Computed values

[r2SCAN] AlSc2Y [P4/mmm, No. 123]: atomic volume = 23.7 Å^3/atom
[r2SCAN] Y4CPS2 [P2/m]: atomic volume = 20.6 Å^3/atom
[r2SCAN] AlAu8Ge2 [Immm, No. 71]: atomic volume = 18.1 Å^3/atom
[r2SCAN] GaPdNiTi [F-43m, No. 216]: atomic volume = 13.8 Å^3/atom